DFT results

We ran HSE on AlBN2 (space group Pmm2) (at 8 GPa) and found that its calculated band gap is 3.70 eV.

When Ir5Al (space group P4/mmm) (on the lattice of Au5Al) is calculated with PBEsol+SOC, the calculated band gap is 0.00 eV.